Compound	Space group	Case	Theory	Remark	Vibrational frequency in the harmonic approximation [1/cm]
wurtzite GaN	P63mc	Si on Ga's site next to a vacancy of Ga, charge 0, C1 symmetry, local vibrational mode: the 3rd highest of 7, mainly a stretch of N-Si	PBEsol at r²SCAN's lattice	the ground state's spin is unsure; may lie within the host's longitudinal optical band	730